When the reaction O-H* + Ru(EtCp)(dmpd) → O-Ru(EtCp)* + Hdmpd (Ru(EtCp)(dmpd) = (2,4-dimethylpentadienyl)(ethylcyclopentadienyl)ruthenium) at a full inhibitor layer of acetic acid (bound by AcOH + OH* → C2H3O2* + H2O; 3.4 per nm²) on amorphous SiO2 film surface with an areal OH density of 4.1/nm² (1.45 nm² cell, gas at 10 Pa) is calculated with transition-state theory on ωB97M-V//r2SCAN+rVV10 (remark: not checked against measurements; crowded by its periodic images; from a constrained structure, not a true saddle; one patch of a glass that a learned potential made; the slab has a lower form; with estimated vibrations), the log10 of the net rate per site in s⁻¹ at 150 °C, for this reaction in the absence of competing ones is -13.5, the log10 of the net rate per site in s⁻¹ at 250 °C, for this reaction in the absence of competing ones is -11.3 and the log10 of the net rate per site in s⁻¹ at 350 °C, for this reaction in the absence of competing ones is -9.7.